Relaxed structures from a DFT study of Mg at the Σ5 (210)[001] symmetric tilt grain boundary in bcc W

They can include metastable forms and reference structures, such as a clean host or a free molecule. Learned potentials proposed many of the starting structures, and made any amorphous part.

A bicrystal and its third vector (MgW145), relaxed in r2SCAN:
146
Lattice="12.6759 0 0.0102 0 7.0861 0.0016 0.0212 0.0058 26.4872" pbc="T T T"
W 3.174 1.662 0.006
W 10.78 1.757 0.137
W 0.673 1.753 0.319
W 5.539 4.137 1.034
W 2.363 4.176 1.059
W 8.75 4.18 1.05
W 11.905 4.214 1.065
W 7.129 6.474 1.427
W 4.013 6.429 1.461
W 10.296 6.396 1.512
W 0.829 6.364 1.566
W 5.56 1.447 2.3
W 8.79 1.419 2.389
W 2.382 1.4 2.486
W 11.904 1.386 2.521
W 0.8 3.535 3.142
W 3.965 3.548 3.106
W 10.339 3.548 3.12
W 7.157 3.551 3.091
W 5.567 5.705 3.706
W 8.736 5.698 3.738
W 2.397 5.685 3.771
W 11.905 5.681 3.786
W 0.814 0.697 4.534
W 3.99 0.704 4.487
W 7.149 0.708 4.456
W 10.316 0.703 4.51
W 2.397 2.838 5.244
W 5.567 2.843 5.184
W 8.737 2.842 5.202
W 11.907 2.84 5.26
W 0.815 4.971 5.924
W 3.982 4.968 5.884
W 7.15 4.973 5.866
W 10.322 4.97 5.896
W 5.566 0.009 6.58
W 8.733 0.008 6.596
W 2.401 7.083 6.636
W 11.907 7.082 6.649
W 3.984 2.12 7.337
W 7.15 2.123 7.307
W 10.319 2.121 7.347
W 0.814 2.121 7.36
W 2.401 4.248 8.026
W 11.905 4.248 8.038
W 5.568 4.251 7.974
W 8.734 4.253 7.984
W 3.98 6.385 8.726
W 7.15 6.395 8.695
W 10.325 6.387 8.737
W 0.815 6.388 8.804
W 2.411 1.396 9.514
W 5.573 1.405 9.453
W 8.727 1.405 9.46
W 11.893 1.395 9.526
W 4.012 3.545 10.111
W 10.292 3.545 10.119
W 7.149 3.558 10.092
W 0.816 3.53 10.15
W 5.58 5.701 10.729
W 8.719 5.699 10.738
W 2.508 5.65 10.854
W 11.799 5.643 10.878
W 3.935 0.686 11.726
W 7.151 0.73 11.66
W 10.366 0.682 11.74
Mg 0.808 0.616 12.066
W 5.583 2.897 12.174
W 8.712 2.899 12.176
W 2.443 2.999 12.205
W 11.862 3.008 12.209
W 7.126 5.334 12.91
W 4.605 5.376 13.168
W 9.635 5.379 13.194
W 2.098 5.308 13.443
W 12.138 5.313 13.484
W 0.807 2.874 14.313
W 3.954 2.902 14.305
W 10.34 2.899 14.308
W 7.149 2.951 14.275
W 5.599 0.632 14.69
W 8.694 0.639 14.695
W 2.434 0.719 14.853
W 11.858 0.724 14.865
W 7.148 5.644 15.528
W 3.943 5.685 15.684
W 10.342 5.69 15.701
W 0.808 5.744 15.757
W 5.552 3.545 16.342
W 8.742 3.545 16.346
W 2.373 3.569 16.38
W 11.916 3.573 16.385
W 3.972 1.409 17.009
W 7.146 1.391 16.955
W 10.318 1.412 17.018
W 0.806 1.432 17.057
W 5.566 6.391 17.718
W 8.726 6.392 17.725
W 2.39 6.398 17.777
W 11.9 6.398 17.785
W 7.147 4.258 18.433
W 0.806 4.265 18.514
W 3.975 4.26 18.469
W 10.316 4.261 18.481
W 5.566 2.131 19.127
W 8.729 2.132 19.134
W 2.392 2.133 19.162
W 11.898 2.134 19.168
W 7.149 0.007 19.829
W 0.804 0.02 19.911
W 3.977 0.011 19.861
W 10.314 0.014 19.877
W 2.391 4.98 20.608
W 5.563 4.98 20.572
W 8.73 4.982 20.582
W 11.899 4.981 20.616
W 7.147 2.851 21.223
W 3.979 2.849 21.253
W 0.806 2.855 21.305
W 10.312 2.851 21.276
W 2.384 0.714 22.008
W 5.564 0.709 21.955
W 8.736 0.713 21.972
W 11.9 0.719 22.028
W 3.979 5.696 22.72
W 7.148 5.69 22.697
W 10.314 5.708 22.74
W 0.805 5.716 22.783
W 5.577 3.545 23.35
W 2.408 3.559 23.385
W 8.713 3.559 23.363
W 11.892 3.562 23.395
W 3.994 1.411 24.009
W 7.149 1.395 23.964
W 10.262 1.428 24.092
W 0.812 1.457 24.193
W 5.547 6.376 24.925
W 2.364 6.441 25.029
W 8.755 6.405 24.967
W 11.922 6.481 25.059
W 4.014 4.186 25.431
W 7.148 4.222 25.422
W 10.3 4.197 25.433
W 0.834 4.149 25.454
W 5.718 1.763 26.173
W 8.293 1.762 26.339
